First-principles data

We ran scalar-relativistic LDA on an isolated system of two neutral iridium atoms (lowest-energy state found, zero impact parameter, as a function of c.m. collision energy) (remark: not checked against measurements; lacks spin-orbit coupling, which matters here) and found that its apsis of the collision at 1 eV is 1.706 angstrom, its apsis of the collision at 3 eV is 1.667 angstrom, its apsis of the collision at 10 eV is 1.569 angstrom, its apsis of the collision at 30 eV is 1.424 angstrom, its apsis of the collision at 100 eV is 1.215 angstrom and its apsis of the collision at 300 eV is 1.002 angstrom.
We ran scalar-relativistic Hartree-Fock on the isolated neutral Mn–Kr diatomic system (lowest-energy state found, zero impact parameter, as a function of c.m. collision energy) (remark: not checked against measurements) and found that its apsis of the collision at 1000 eV is 0.570 angstrom and its apsis of the collision at 3000 eV is 0.3935 angstrom.
We ran scalar-relativistic PBE0 on the isolated neutral Ta–Tl diatomic system (lowest-energy state found, zero impact parameter, as a function of c.m. collision energy) (remark: not checked against measurements) and found that its apsis of the collision at 300 eV is 1.022 angstrom, its apsis of the collision at 1000 eV is 0.779 angstrom and its apsis of the collision at 3000 eV is 0.588 angstrom.
We ran scalar-relativistic CCSD(T) on the isolated neutral Ne–S diatomic system (lowest-energy state found, zero impact parameter, as a function of c.m. collision energy) (remark: not checked against measurements) and found that its apsis of the collision at 1000 eV is 0.3581 angstrom and its apsis of the collision at 3000 eV is 0.2201 angstrom.